Calculated properties

Q: What does PBE+D3(BJ) give for trigonal Sn2V2S7Se (P3m1) (+1% [11-20] uniaxial strain)?
A: The V/N is 20.0 A^3/atom.

Task: estimate the DFT-PBEsol result for tetragonal SrHfO3 (I4/mcm).
Answer: V/N 13.4 A^3/atom

Task: estimate the PET-MAD-S 1.6 (machine-learned potential) result for α-pentatantalum trisilicide (ε_biax = +1% in the (110) plane).
Answer: energy relative to the unstrained structure 3.677 meV per atom and mean in-plane stress (negative in compression) 3.762 GPa

Task: estimate the PET-OMat-S (machine-learned potential) result for tetragonal Pb2CGe (P-4m2).
Answer: lowest zone-center optical phonon frequency (negative if imaginary) 59.63 cm-1

Q: What does r²SCAN+rVV10 give for TiNbSi4 (Amm2) (+3% uniaxial strain along [001])?
A: The density of states N(E) averaged over approximately EF ± 0.2 eV is 0.406 states/eV per atom.

Q: What does WC give for tetragonal NbTiN2 (P4/mmm) (ε_biax = -1.6% in the (001) plane)?
A: The V/N is 9.8 A^3/atom.

Task: estimate the DFT-PBEsol result for In2GaP3 (I-4m2) (-1% biaxial strain in the (001) plane).
Answer: a 4.005 Å, c-axis length 17.44 Å, density ρ 4.658 g/cm³, average nearest-neighbour interatomic distance 2.451 Å, smallest first-neighbour distance of indium 2.517 Å and maximum distance from In to its first-shell neighbors 2.525 Å

Q: What does rSCAN give for monoclinic Sn4Pb4CuAu (C2) (remark: doubtful: it includes the strain energy of another functional's geometry)?
A: The ΔEf is 0.05 eV atom⁻¹.

Task: estimate the DFT-PBE result for orthorhombic NiTiSi4 (Amm2) (at p = 2 GPa).
Answer: a 3.600 Å, b-axis lattice constant 3.540 Å, c-axis length 12.52 Å, density ρ 4.555 g/cm³, average nearest-neighbour interatomic distance 2.461 Å and smallest first-neighbour distance of nickel 2.439 Å

Q: What does PBE+D3(BJ) give for trigonal VMo2WS8 (P3m1) (under biaxial strain of +3% in the (0001) plane, other dimensions fixed)?
A: The average nearest-neighbour interatomic distance is 2.410 Å, the smallest first-neighbour distance of tungsten is 2.426 Å and the maximum distance from W to its first-shell neighbors is 2.427 Å.

Q: What does PET-OMat-S (machine-learned potential) give for tetragonal TaZr (P4/mmm)?
A: The ΔEf is 0.21 eV atom⁻¹.

Task: estimate the DFT-PBEsol result for tetragonal Ca2SO (P4/mmm).
Answer: V/N 18.4 A^3/atom